First-principles data

optB88-vdW run on Ga₂ZnCu (space group Cmcm), (010)-plane biaxial strain: -3%, cell clamped out of plane finished: near-Fermi-level density of states (DOS, window half-width ≈ 0.2 eV) = 0.241 states/eV per atom
Stillinger-Weber (force field) run on Zn₆HgTe₇ (space group R3m) finished: single-crystal elastic constant C44 = 16.82 GPa, ν (Hill average) = 0.331, v_L (polycrystal) = 3.523 km/s, polycrystalline transverse sound velocity = 1.770 km/s, elastic Debye temperature θ_D = 192.2 K
BLYP run on W₂Nb₃ (space group I4/mmm) finished: volume = 18.0 Å³ per atom
PBEsol run on Ga₄Cu₄SeSTe₆ (space group Pm) finished: Cu-site bond length averaged over the 6 nearest neighbours = 2.716 Å
PBEsol+DMFT run on RuTiZrBa₃O₉ (space group Amm2), at the lattice parameters of Sr₃ZrTiRuO₉ finished: largest persistent d-electron local moment in the paramagnet = 1.424 Bohr magnetons, largest instantaneous d-shell moment m_inst = 1.926 Bohr magnetons, quasiparticle mass enhancement 1/Z = 3.338
LDA run on PtMo₂ReSe₈ (space group P2/m) (remark: doubtful: it includes the strain energy of another functional's geometry) finished: formation energy per atom = -0.21 eV/atom
r2SCAN run on CuRh₂NbTi (space group Ama2), at the lattice parameters of TiNbCo₂Cu finished: near-Fermi-level density of states (DOS, window half-width ≈ 0.4 eV) = 0.663 states/eV per atom
PBEsol run on AlZn₂Au₈ (space group C2/m) finished: theoretical E_g = 0.00 eV